crystal; symmetry; case; method; ionization potential [eV]
Mg2Cd2S3Te; P3m1, trigonal; (11-20) slab, 8.4 Å thick layer; r2SCAN meta-GGA; 5.77
CaAg2TeSe4; Imma, orthorhombic; (110) slab, 5.7 Å thick layer; HSE06 hybrid DFT; 5.47
AgTeI; C2/m; (100) surface, 10.9 Å film; HSE06 hybrid DFT; 5.85
AcOCl (actinium oxychloride); P4/nmm, tetragonal; (100) slab, 4.2 Å thick layer; HSE06 hybrid DFT; 7.50
NaAlSe2; I4/mcm; (100) surface, 15.1 Å film; r2SCAN meta-GGA; 6.40
Ga3NP2; Imm2, orthorhombic; (010) slab, 10.9 Å thick layer; HSEsol; 5.68
LiTlZnSe2; C2/m, monoclinic; (010) slab, 4.1 Å thick layer; HSE06 hybrid DFT; 5.50
Ca4BiTe2I; I4/mmm, tetragonal; (100) slab, 12.7 Å thick layer; DFT (PBEsol); 4.14
MgCdSSe; Pmn21, orthorhombic; (100) slab, 10.4 Å thick layer; sX-LDA; 6.68
In3Al2PSb4; Cm, monoclinic; (010) slab, 6.6 Å thick layer; r2SCAN meta-GGA; 5.04
ordered In0.8Al0.2N; Cm, monoclinic; (010) slab, 5.1 Å thick layer; r²SCAN+D3(BJ); 5.17
Cd2Zn3STe4; R3m; (11-20) surface, 4.3 Å film; HISS; 6.36